DFT results

Ge0.875Rh0.125Se in Pnma, random alloy by r2SCAN+rVV10 (remark: The cell didn't keep the structure that is given, since its layers have bonded to each other (one Rh-Se contact between them has closed from 3.13 to 2.43 Å), so its values are those of a distorted form) -> mean lengths of the given structures bonds (Ge–Se) 2.56 Å, mean lengths of the given structures bonds (Rh–Se) 2.59 Å
Zr0.625Mn0.375O2 in P21/c, disordered solid solution by DFT (r2SCAN) (remark: The cell didn't keep the structure that is given, since its atoms lie 0.29 Å (rms) from their sites, so its values are those of a distorted form) -> mean lengths of the given structures bonds (Zr–O) 2.12 Å, mean lengths of the given structures bonds (Mn–O) 1.92 Å